First-principles data

Task: estimate the PET-MAD-S 1.6 (machine-learned potential) result for As1 Bi1 Ti2 [#166].
Answer: volume per atom 20.1 Å³/atom

Task: estimate the vdW-DF-cx result for Mn6FeGaN2 [Fm-3m].
Answer: density of states within about 0.2 eV of the Fermi energy 0.887 states/eV per atom, spin polarization near the Fermi level -12.06 % and maximum site-projected spin moment 2.445 Bohr magnetons

Task: estimate the PBEsol result for Ni6 Si1 Ta1 [#123].
Answer: ΔEf -0.44 eV per atom

Task: estimate the HSE06 result for Cs1 Fr1 Na1 Sb1 [#164].
Answer: volume per atom 47.9 Å³/atom

Task: estimate the r2SCAN result for LaYAg3Zn [Cm].
Answer: volume per atom 22.5 Å³/atom

Task: estimate the PBEsol result for Co2 Mo1 Si3 Ti3 [#38] (biaxially strained by -2% in the (001) plane).
Answer: volume per atom 13.0 Å³/atom

Q: What does PBEsol give for Hf1 Nb3 Pt8 [#71]?
A: The elastic-constant Debye temperature TD is 280.1 K.

Task: estimate the HSE06 result for Sc4TeSe5 [C2].
Answer: calculated band-gap energy 1.64 eV